Calculated properties

FePd4 in I4/m (parallel spins) was studied in GGA-PBEsol, where its net moment equals 0.9 μB/atom.
CMn2Sc2Si2 in C2/m (ferromagnetically ordered) was studied in r²SCAN, where its net moment equals 0.4 μB/atom.
Within r²SCAN, LiCu2F4 in Fd-3m is found to have a net moment of 0.1 μB/atom.
Within TPSS, VPd3 in Pm-3m (+1.5% uniaxial strain along [001]) is found to have a net moment of 0.3 μB/atom.
Measurements on Pt3V (Cu3Au type, Pm-3m) find a saturation moment per atom of 0.0253 μB (atomically ordered). Pt3V in P63/mmc (ferromagnetic (0001) planes stacked antiferromagnetically) was studied in r²SCAN, where its net moment equals 0.0 μB/atom.
Within r2SCAN+rVV10, MnAu3Cd in P21/m is found to have a net moment of 0.9 μB/atom.
Fe2InMn in P4/mmm was studied in HSE, where its net moment equals 2.5 μB/atom.
Co7Mo3NbW2 in R3m ((0001) biaxial strain, ε = -2.4%) was studied in GGA-PBEsol, where its net moment equals 0.1 μB/atom.
PuGe3 in P4/mmm was studied in HISS, where its net moment equals 0.0 μB/atom.
Co2InMnN in P4/mmm (uniaxial strain ε = -1.6% along [001]) was studied in GGA-PBEsol, where its net moment equals 0.6 μB/atom.
Within GGA-PBEsol, CoFe4Ni3 in P4mm ((100) biaxial strain, ε = +1%) is found to have a net moment of 1.7 μB/atom.
Within DFT-LDA, FeGaI6 in Cm (P = 2 GPa) is found to have a net moment of 0.6 μB/atom.
Ge2Pu in C2/c (uniaxial strain ε = +2.25% along [001]) was studied in DFT-LDA, where its net moment equals 0.0 μB/atom.
Co4Ni5Pt in Amm2 (shear strain of +5.4% between the [100] and [001] directions) was studied in SOGGA11, where its net moment equals 1.0 μB/atom.
Br6GeMn2 in P-31m (33% unlike-species pairs, P-31m ordering) was studied in DFT-LDA, where its net moment equals 1.1 μB/atom.
Within DFT-LDA, Mo2CrRhN in P4/mmm is found to have a net moment of 0.1 μB/atom.
BaFe2O5Y in P4/mmm was studied in GGA-PBEsol (remark: not the ground state), where its net moment equals 0.8 μB/atom.
Within TM, O6SnV2 in P-31m (ferromagnetically ordered) is found to have a net moment of 0.2 μB/atom.
CrCsS2 in Immm (ferromagnetically ordered) was studied in GGA-PBEsol, where its net moment equals 0.1 μB/atom.
Cl6MgNi2 in C2/m was studied in PBEsol+SOC, where its net moment equals 0.4 μB/atom.
CaFeGe2Ir in I-4m2 was studied in HSE, where its net moment equals 0.4 μB/atom.
Within DFT-LDA, CrF6Ni in R-3 (-3% (0001) biaxial strain, out-of-plane dimension fixed) is found to have a net moment of 0.0 μB/atom.
Within LDA (VWN), AlMnPt2 in Cmmm (remark: not the ground state) is found to have a net moment of 1.0 μB/atom.
In experiments on unstrained CrPt3 (Cu3Au type, Pm-3m), the saturation moment per atom is 0.545 μB (0 K, ordered state). Within mBEEF, CrPt3 in I4/mmm (constrained to the CrAu3 lattice) is found to have a net moment of 0.8 μB/atom.
Within GAM, CoFe3Nb2 in P63/mmc (P = 12 GPa) is found to have a net moment of 1.4 μB/atom.
Within r²SCAN, LiO6OsSc2 in P21/c is found to have a net moment of 0.3 μB/atom.
Within GGA-PBEsol, InRhU in P-62m ((0001) biaxial strain, ε = +1%) is found to have a net moment of 0.6 μB/atom.
Within GGA-PBEsol, AgErTe2 in P-421m (P = 2 GPa) is found to have a net moment of 0.7 μB/atom.
Co2NiO4Si in Fmm2 was studied in OFR2, where its net moment equals 0.8 μB/atom.
MgNi7 in Fm-3m ((001) biaxial strain, ε = +1%) was studied in GGA-PBEsol (remark: doubtful), where its net moment equals 0.4 μB/atom.
Co6TaTi in Pmm2 ((001) biaxial strain, ε = +2%) was studied in BEEF-vdW, where its net moment equals 0.6 μB/atom.
CuFeGe in Cmcm was studied in HSE, where its net moment equals 0.0 μB/atom.